{"compound": "GaPS₂Se₂", "space_group": "P2/m", "method": "PBE+D3(BJ)", "heat of formation [eV/atom]": -0.20}
{"compound": "MoPt2-type VPt2", "space_group": "Immm", "system": "-1.2% biaxial strain in the (100) plane", "method": "LAK", "N(E) within ~0.2 eV of EF [states/eV per atom]": 0.640, "avg. Fermi velocity vF [10⁵ m/s]": 4.879}
{"compound": "Co₂NiMn", "space_group": "I4/mmm", "method": "SevenNet-0 (machine-learned potential)", "remark": "doubtful: it relaxed to a cell whose proportions differ from the given one's by over 8%", "heat of formation [eV/atom]": 0.01}
{"compound": "Na₂MnGeS₄", "space_group": "I4̄2m", "system": "-3.6% biaxial strain in (110), no Poisson relaxation", "method": "DFT-LDA", "highest spin magnetic moment among all atomic sites [Bohr magnetons]": 4.487}
{"compound": "W2Nb2SeTe7", "space_group": "Pm", "method": "optB88-vdW", "heat of formation [eV/atom]": -0.26}
{"compound": "InGaS2", "space_group": "P-6m2", "system": "-1.5% uniaxial strain along [1-100]", "method": "PET-OMAD-S+D3(BJ) (machine-learned potential)", "energy difference ΔE with respect to the unstrained lattice [meV/atom]": 1.136, "uniaxial stress (+ tensile, − compressive) [GPa]": -1.124}
{"compound": "ordered Mg₀.₅Zn₀.₅O", "space_group": "I4̄2d", "system": "+0.5% isotropic strain within the (100) plane", "method": "PBE+D3", "energy difference ΔE with respect to the unstrained lattice [meV/atom]": 0.105, "average in-plane stress (σxx + σyy)/2 (tensile > 0) [GPa]": 0.240}
{"compound": "Cs₂PbO₃", "space_group": "Cmcm", "system": "+1% isotropic strain within the (001) plane", "method": "HSE06@PBE", "calculated energy band gap [eV]": 2.90}
{"compound": "thenardite (Na₂SO₄)", "space_group": "Fddd", "system": "-1.5% isotropic strain within the (001) plane", "method": "r2SCAN meta-GGA", "average electron effective mass [m₀]": 0.53}
{"compound": "La₃ScMn₂O₈", "space_group": "P4mm", "method": "r2SCAN meta-GGA", "magnetic moment [μ_B/atom]": 0.64}
{"compound": "ordered GeS₀.₅Se₀.₅", "system": "sheet, isotropic in-plane strain of +0.5%", "method": "DFT (PBE)", "remark": "doubtful: it relaxed to a cell whose proportions differ from the given one's by over 8%", "E_vac − E_VBM [eV]": 5.12}
{"compound": "Nb₃Fe₂CoB", "space_group": "Fd3̄m", "method": "DFT (PBE)", "highest spin magnetic moment among all atomic sites [Bohr magnetons]": 1.930}
{"compound": "8H-ZnS", "space_group": "P63mc", "method": "r2SCAN meta-GGA", "εs": 8.5, "experiment": "ZnS (phase not stated): static permittivity 8.7 (polycrystal, 298 K, DC)"}
{"compound": "baddeleyite-type NbNO", "system": "+3% axial strain in the [001] direction", "method": "DFT (PBE)", "energy difference ΔE with respect to the unstrained lattice [meV/atom]": 10.44, "uniaxial stress (+ tensile, − compressive) [GPa]": 10.43}
{"compound": "Na₄PNF₂", "space_group": "P3m1", "system": "P = 3 GPa", "method": "DFT (PBE)", "volumetric change [%]": -9.330}
{"compound": "Zn₂HfZrO₆", "space_group": "P4/mmm", "method": "DFT (PBE)", "mass density [g/cc]": 5.954, "mean nearest-neighbor separation [Å]": 2.189, "unit cell dimension a [Å]": 4.098, "cell parameter along the c axis [Å]": 8.244, "average Zn-site bond length (12 nearest neighbors) [Å]": 2.908}
{"compound": "Mg₂AsI", "space_group": "R3m", "method": "DFT (PBEsol)", "mass density [g/cc]": 3.330, "mean nearest-neighbor separation [Å]": 2.609, "unit cell dimension a [Å]": 4.420, "cell parameter along the c axis [Å]": 22.15, "average distance from the Mg site to the atoms in its nearest-neighbour shell [Å]": 2.534}
{"compound": "Cs2ZrF4Br2", "space_group": "P4/mmm", "method": "DFT (PBE)", "electronic density of states at the Fermi level N(EF) [states/eV per atom]": 0.431}
{"compound": "Cs₂RbAgF₆", "space_group": "Fm3̄m", "method": "PBE+D4", "heat of formation [eV/atom]": -2.10}
{"compound": "InGaPSb", "space_group": "P3m1", "method": "DFT (PBE)", "bulk modulus B [GPa]": 51}
{"compound": "ordered Cd₀.₅Hg₀.₅Te", "space_group": "P6̄m2", "system": "P = 0.5 GPa", "method": "DFT (PBE)", "unit cell dimension a [Å]": 4.896, "cell parameter along the c axis [Å]": 6.775, "mass density [g/cc]": 6.707, "mean nearest-neighbor separation [Å]": 2.827, "shortest center-to-vertex distance in the Te coordination polyhedron [Å]": 2.827, "largest Te–ligand distance in the first coordination shell [Å]": 2.827}
{"compound": "Mg₂TiSiO₆", "space_group": "R3", "method": "DFT (PBEsol)", "C13 [GPa]": 89.23, "C33 [GPa]": 293.4, "C44 [GPa]": 89.88, "Poisson's ratio (Voigt–Reuss–Hill average)": 0.268, "vL (polycrystal) [km/s]": 9.133, "transverse wave speed cT in a polycrystalline solid [km/s]": 5.139}
{"compound": "Nb4CrCN4", "space_group": "R3m", "method": "DFT (PBEsol)", "N(E) within ~0.2 eV of EF [states/eV per atom]": 0.417, "spin polarization near EF [%]": -6.08, "highest spin magnetic moment among all atomic sites [Bohr magnetons]": 2.678}
{"compound": "L10 PtPd", "system": "-1% isotropic strain within the (001) plane", "method": "vdW-DF-C09", "average volume per atom [Å³/atom]": 14.7}